Simulation summary

Formula, System, Functional, Remark, "ΔBE F 1s vs. gaseous C4F6 reference (F bonded to C, r(F–C) 1.31 Å) [eV]", "Initial-state part of the F 1s shift (relative to F bonded to C in gaseous C4F6, F-C 1.31 Å) [eV]", "Final-state (screening) part of the F 1s shift (relative to F bonded to C in gaseous C4F6, F-C 1.31 Å) [eV]"
"hydroxylated m-HfO2(-111) with 2.3 terminal OH, 2.3 bridging OH and 2.3 H2O per nm²", "F atom (in C4F5; bonded to C; F-C 1.31 Å; one of 2 alike) of reacted hexafluorobutadiene (split into F (on Hf) and C4F5 (on O)), adsorption density 0.76 nm⁻²", r2SCAN ΔSCF on r2SCAN+rVV10 geometries, not checked against measurements; other products may be lower, -1.78, -0.88, -0.90